Simulation summary

According to PBEsol, Ba2EuTaO6 in I4/m has a Hubbard-I promotion energy of an f electron into empty conduction states of 7.2 eV. According to PBEsol, CaSm3C in R3m has a Hubbard-I promotion energy of an f electron into empty conduction states of 5.1 eV. According to PBEsol, LaSmSb in I4/mmm has a Hubbard-I promotion energy of an f electron into empty conduction states of 5.0 eV. At the PBEsol level, EuAl(BO3)2 in R-3 shows a Hubbard-I promotion energy of an f electron into empty conduction states of 8.8 eV. According to PBEsol, EuIrCu in Imma has a Hubbard-I promotion energy of an f electron into empty conduction states of 6.1 eV. At the PBEsol level, scheelite ytterbium phosphate shows a Hubbard-I promotion energy of an f electron into empty conduction states of 8.4 eV. According to PBEsol, SmBiPo in P4/nmm has a Hubbard-I promotion energy of an f electron into empty conduction states of 6.1 eV. According to PBEsol, U2RhC2 in I4/mmm has a Hubbard-I promotion energy of an f electron into empty conduction states of 2.1 eV. According to PBEsol, EuCuScTe3 in Cmcm has a Hubbard-I promotion energy of an f electron into empty conduction states of 2.0 eV. At the PBEsol level, EuSb2O4Cl in P4/mmm shows a Hubbard-I promotion energy of an f electron into empty conduction states of 7.7 eV. At the PBEsol level, LaEuO2S in P3m1 shows a Hubbard-I promotion energy of an f electron into empty conduction states of 8.0 eV. According to PBEsol, Cs2KCeI6 in Fm-3m has a Hubbard-I promotion energy of an f electron into empty conduction states of 3.6 eV. At the PBEsol level, EuBiO2Br2 in P4mm shows a Hubbard-I promotion energy of an f electron into empty conduction states of 8.6 eV. According to PBEsol, EuMg2As2 in P-3m1 has a Hubbard-I promotion energy of an f electron into empty conduction states of 1.5 eV. According to PBEsol, Ba2EuNbO6 in I4/m has a Hubbard-I promotion energy of an f electron into empty conduction states of 6.9 eV. According to PBEsol, LiEuZn3O5 in R3m has a Hubbard-I promotion energy of an f electron into empty conduction states of 7.2 eV. At the PBEsol level, Ba2YbSbO6 in Fm-3m shows a Hubbard-I promotion energy of an f electron into empty conduction states of 7.5 eV. At the PBEsol level, Yb4Bi3 in I-43d shows a Hubbard-I promotion energy of an f electron into empty conduction states of 0.9 eV. According to PBEsol, Ba2EuBiO6 in R-3 has a Hubbard-I promotion energy of an f electron into empty conduction states of 6.4 eV. At the PBEsol level, Th3U2Pd2Pt13 in P4/mmm shows a Hubbard-I promotion energy of an f electron into empty conduction states of 3.8 eV. At the PBEsol level, Eu3(PO4)2 (europium(II) phosphate) in R-3m shows a Hubbard-I promotion energy of an f electron into empty conduction states of 2.9 eV. According to PBEsol, Sm3Lu3MoTe2 in P-62m has a Hubbard-I promotion energy of an f electron into empty conduction states of 5.5 eV. At the PBEsol level, EuCO3 (europium(II) carbonate) in R3m shows a Hubbard-I promotion energy of an f electron into empty conduction states of 2.7 eV. At the PBEsol level, Ba3Er2O6 in R-3c shows a Hubbard-I promotion energy of an f electron into empty conduction states of 5.3 eV. At the PBEsol level, Eu2MgPBr3 in P-3m1 shows a Hubbard-I promotion energy of an f electron into empty conduction states of 2.2 eV. According to PBEsol, CeNb2O6 in Cmmm has a Hubbard-I promotion energy of an f electron into empty conduction states of 3.5 eV. According to PBEsol, Sm2MgSi2 in P4/mbm has a Hubbard-I promotion energy of an f electron into empty conduction states of 5.3 eV. According to PBEsol, Sm2CuIn3 in Pmm2 has a Hubbard-I promotion energy of an f electron into empty conduction states of 5.6 eV. At the PBEsol level, EuBO3 (europium borate) in R-3c shows a Hubbard-I promotion energy of an f electron into empty conduction states of 8.6 eV. At the PBEsol level, SmAu2Ge2 in I4/mmm shows a Hubbard-I promotion energy of an f electron into empty conduction states of 6.4 eV. According to PBEsol, LiEuOTe in P4/nmm has a Hubbard-I promotion energy of an f electron into empty conduction states of 8.2 eV. At the PBEsol level, SmTlPb2 in P4/mmm shows a Hubbard-I promotion energy of an f electron into empty conduction states of 6.2 eV.